First-principles data

According to r2SCAN, averaged at 300 K, K₂GeO₃ (potassium metagermanate) (space group Cmc2₁, No. 36) has a ⟨m_h*⟩ of 20.098 m_e.